Computed values

formation of SiH₃* and HF* from SiH₄* and F* on the silicon-terminated HfSi(210) surface (indexed with b < c < a); RPBE//rev-vdW-DF2; activation energy relative to the separately adsorbed reactants: 1.76 eV
unpassivated AlN(101̄0) surface, etch step *AlCl + Cl2(g) → *AlCl-Cl + Cl (on 1 Al), where Cl is shared with Al (Cl2 splitting its Cl-Cl bond; once the site has reacted with 1 Cl2), 0.93 nm² cell; RPBE//r2SCAN+rVV10 (remark: not checked against measurements); adsorption energy ΔE_ads of the unreacted species (more negative = more strongly bound): -0.52 eV